With PBEsol ΔSCF on r²SCAN+rVV10 geometries, we obtain for a W atom (in F5W; bonded to 5 F, and to 2 O of the surface) of the adsorbed product of the step WF6 → WF5* + F* on bare monoclinic HfO2(-111) (coverage 0.76 per nm²) (remark: not checked against measurements; the product may have lower forms; less sure, as electrons probably drifted into a level that the hole pulls down; less sure for a transition metal in a compound) a core-level W 4f7/2 binding-energy shift (relative to W bonded to 6 F in gaseous WF6) of -3.29 eV.